| crystal | case | theory | remark | result |
|---|---|---|---|---|
| interstitial O near the interface of amorphous Al2O3 on amorphous InGaZnO4 | 1.5 Å into the amorphous InGaZnO4 from interface 2, bonded to 1 In + 2 O at charge +2, bonded to 1 Al + 1 Ga + 1 In + 1 Zn at charge -2 | HISS | one site in one model; a metastable level in HSE06; includes a wider rearrangement of the stack; not converged with the cell's size; its depth differs with its charge; the same calculation in HSE06 missed its lab check | trap energy ET − EV for the -1/-2 transition, with respect to the a-InGaZnO4 valence band 1.52 eV |
| C-on-O substitutional defect near the amorphous HfO2/amorphous InGaZnO4 heterointerface | at a depth of 0.9 Å in amorphous InGaZnO4 from interface 1 | hybrid DFT (HSE06) | one site in one model; one charge is only metastable; includes a wider rearrangement of the stack; this method missed its lab check | trap energy ET − EV for the +4/+3 transition, with respect to the a-InGaZnO4 valence band 4.23 eV; trap energy ET − EV for the +2/+1 transition, with respect to the a-InGaZnO4 valence band 4.37 eV; trap energy ET − EV for the +2/0 transition, with respect to the a-InGaZnO4 valence band 3.70 eV; trap energy ET − EV for the 0/-1 transition, with respect to the a-InGaZnO4 valence band 5.22 eV; trap energy ET − EV for the 0/-2 transition, with respect to the a-InGaZnO4 valence band 4.01 eV |
| near-interface N_O plus F in an a-SiO2/a-InGaZnO4 stack | at a depth of 1.3 Å in amorphous InGaZnO4 from interface 1 | HISS | one site in one model; a metastable level in HSE06; includes a wider rearrangement of the stack; an unsure charge correction; its depth differs with its charge; the same calculation in HSE06 missed its lab check | trap energy ET − EV for the +6/+5 transition, with respect to the a-InGaZnO4 valence band 2.27 eV; trap energy ET − EV for the +3/+2 transition, with respect to the a-InGaZnO4 valence band 1.99 eV |